## orthorhombic Ca1 Ga7 Zn5 [Imm2]
r2SCAN meta-GGA results
Fermi-level density of states: 0.30 per eV per atom